Relaxed structures from a DFT study of the gas-phase protolysis Mo((CH3)3CN)2Cl2 + HCOOH → Mo((CH3)3CN)2(HCOO)Cl + HCl

They can include metastable forms and fragments. Learned potentials proposed many of the starting structures.

A free molecule (9 C, 1 Cl, 19 H, 1 Mo, 2 N and 2 O atoms, singlet), relaxed in ωB97X-D3(BJ):
34
pbc="F F F"
Mo -1.238 0.584 -1.118
C -2.173 -2.978 0.533
H -1.988 -3.85 1.181
H -3.061 -2.445 0.905
H -2.384 -3.335 -0.486
C -0.953 -2.046 0.532
C -0.681 -1.517 1.945
H -0.501 -2.355 2.637
H 0.203 -0.864 1.953
H -1.543 -0.938 2.309
C 0.276 -2.76 -0.045
H 1.142 -2.082 -0.074
H 0.532 -3.633 0.575
H 0.075 -3.104 -1.07
N -1.259 -0.925 -0.332
C 1.834 3.154 -0.567
H 2.137 2.865 -1.585
H 1.09 3.961 -0.641
H 2.719 3.538 -0.034
C 1.244 1.95 0.179
C 2.26 0.805 0.245
H 2.527 0.468 -0.769
H 3.176 1.138 0.757
H 1.847 -0.051 0.796
C 0.771 2.358 1.581
H 0.006 3.146 1.513
H 0.33 1.499 2.107
H 1.62 2.738 2.171
N 0.076 1.507 -0.554
Cl -3.038 1.661 -0.143
O -2.226 0.961 -3.109
C -1.266 0.376 -3.67
H -1.228 0.259 -4.769
O -0.327 -0.086 -2.953

The reactants' complex (9 C, 2 Cl, 20 H, 1 Mo, 2 N and 2 O atoms, singlet), relaxed in ωB97X-D3(BJ):
36
pbc="F F F"
Mo -0.726 0.775 -1.096
C 2.239 0.918 1.527
H 2.813 0.557 0.66
H 1.765 0.056 2.018
H 2.94 1.378 2.241
C 1.192 1.948 1.086
C 0.312 2.391 2.263
H 0.93 2.901 3.019
H -0.472 3.081 1.917
H -0.177 1.526 2.734
C 1.869 3.156 0.423
H 2.44 2.837 -0.462
H 1.112 3.888 0.104
H 2.557 3.644 1.131
N 0.312 1.355 0.107
C -1.015 -1.551 1.586
H -0.375 -0.704 1.866
H -0.826 -2.382 2.283
H -2.064 -1.235 1.687
C -0.726 -1.99 0.146
C 0.747 -2.375 -0.035
H 0.946 -2.656 -1.081
H 1.401 -1.529 0.222
H 1.002 -3.23 0.612
C -1.644 -3.15 -0.259
H -1.458 -3.442 -1.304
H -1.464 -4.025 0.386
H -2.7 -2.856 -0.163
N -1.014 -0.877 -0.747
Cl -2.601 1.98 -0.417
Cl 0.988 0.753 -2.77
O -2.058 0.675 -3.022
C -2.046 -0.12 -3.949
H -2.944 -0.29 -4.569
O -1.029 -0.85 -4.328
H -0.226 -0.559 -3.817
